formula, space group, system, method, result
Au₄Mn₅Rh₄Sn, P4/nmm, -, DFT-r2SCAN, bulk modulus K 155 GPa
Au₃Cl₂Cs₄K, P4mm, -, r2SCAN+rVV10, D_calc 6.01 g/cm3; E_compound − E_competing phases 11 meV per atom; cohesion energy 2.92 eV/atom
Ge₄Se₃Te, Pmn2₁, -, r2SCAN+rVV10, total magnetic moment per atom 0.00 μB per atom
Rh2IrS4, C2/m, -, r2SCAN+rVV10, heat of formation -0.59 eV/atom
Ba₃Ge₁₃Sr₄, Cmcm, -, DFT-r2SCAN, theoretical E_g 0.00 eV
H₂MgO₂Ra₂, I4/mmm, substitutional K impurity at the Ra site, "r2SCAN, against HSE06's band edges", donor ionization energy 2.03 eV; acceptor energy level E_A measured from the top of the valence band 1.91 eV; depth of the defect's deepest level from the nearer band edge 1.91 eV
Cs₂Li₂S₄Zr, P4₂/mcm, -, DFT-r2SCAN, volume per atom 29.1 Å³/atom
LiYCo12Ni8AlB6, F-43m, (111) surface, RPBE, H adsorption energy (RPBE) -0.74 eV
Ir₂OsW, Pmmn, -, DFT-r2SCAN, theoretical E_g 0.00 eV
Ga₆Hg₃Pd₂Rh₄Ru, Pmmm, -, DFT-r2SCAN, volume per atom 15.5 Å³/atom
CdCuTe₃Zn, C2/m, -, r2SCAN+rVV10, D_calc 5.88 g/cm3; E_compound − E_competing phases 115 meV per atom; cohesion energy 2.70 eV/atom
O₃PdSr, C2/c, -, DFT-r2SCAN, volume per atom 12.7 Å³/atom
AsBaSr, R3̄m, (0001) surface plane, r2SCAN+rVV10, work function Φ 2.83 eV
BaClIn, R3̄m, -, r2SCAN+rVV10, shear modulus 17 GPa; elastic modulus 45 GPa
Ca₃CdO₄, P4/mmm, -, DFT-HSE06, theoretical E_g 3.25 eV
N₈TaW₆, P6₃/mmc, -, DFT-r2SCAN, D_calc 14.65 g/cm3; E_compound − E_competing phases 128 meV per atom; cohesion energy 6.77 eV/atom; density of states at the Fermi level 0.36 per eV per atom
K4Pd3S2, P-3m1, -, DFT-r2SCAN, D_calc 4.02 g/cm3; E_compound − E_competing phases 151 meV per atom; cohesion energy 3.09 eV/atom
PtTaW₂, P4/nmm, -, revTPSS, volume per atom 16.0 Å³/atom
NaO₄PtRh, Pnma, -, a fit to the RPA's screening (on r2SCAN's bands), range-separation parameter of the model dielectric function 1.41 Å⁻¹
BeF₄Mg, Cmcm, -, DFT-r2SCAN, volume per atom 10.5 Å³/atom
Ir₈O₃₀Rb₁₅Sc₇, C2/m, -, DFT-HSE06, volume per atom 14.1 Å³/atom
Ca₂F₄LiLu₂NaO₈Si₂, I4₁/acd, -, PBE0, volume per atom 12.5 Å³/atom
SSc₂Se₂, R3̄m, -, r2SCAN+rVV10, heat of formation -1.98 eV/atom
Ba2IrNbO6, Fm-3m, -, DFT-HSE06, theoretical minimum vertical gap between the valence and conduction bands 3.00 eV; bandgap calculated with spin–orbit coupling (SOC) 2.80 eV; D_calc 8.25 g/cm3; E_compound − E_competing phases -4 meV per atom